Simulation summary

r²SCAN+rVV10//rev-vdW-DF2 gives CH3 on nitrogen-covered, Al-terminated θ-CuAl2(001) (N coverage 8.2 nm⁻²) (1.46 nm² cell) (remark: the same calculation in rev-vdW-DF2 missed its lab check on clean surfaces; the surface itself rearranges; the search may have missed a lower arrangement of the layer; may include a further rebuilding of the surface) an adsorption energy E_ads (negative = bound) of -2.29 eV and a coverage-induced change in adsorption energy from the clean surface (positive if weaker) of -0.19 eV.